Calculated properties

- free-standing (111) slab of polar orthorhombic (Pca21) Hf0.5Zr0.5O2 with 5 cation layers, polar c axis, layer-by-layer Hf/Zr ordering, OH⁻ and H⁺ adsorbed on the positive and negative faces respectively, each at 2 per 45 Å²: r2SCAN+rVV10 (remark: not checked against measurements; it may have no barrier to the lower form; only metastable) ⟨M–O⟩ bond length of 3-coordinated O at the positive polar (P⁺) termination 2.16 Å, mean net Bader charge of O coordinated to 3 metal atoms at the positive polar face -1.34 e, ⟨M–O⟩ bond length of 4-coordinated O at the positive polar (P⁺) termination 2.18 Å, mean net Bader charge of O coordinated to 4 metal atoms at the positive polar face -1.34 e, ⟨d(M–OH)⟩ for μ_2-OH on the P+ face 2.22 Å, avg. Bader partial charge of OH (bound to 2 cations, positive polar surface) -0.71 e
- free-standing (011) slab of polar orthorhombic (Pca21) ZrO2 with 8 cation layers, polar axis ∥ c, biaxial strain ε = -1.5%, uncapped, P+ and P− faces as in the as-cut film: r2SCAN+rVV10 (remark: not checked against measurements; the film left that phase as it relaxed, and what it became depends on the search) ⟨M–O⟩ bond length of 3-coordinated O at the positive polar (P⁺) termination 2.14 Å, mean net Bader charge of O coordinated to 3 metal atoms at the positive polar face -1.32 e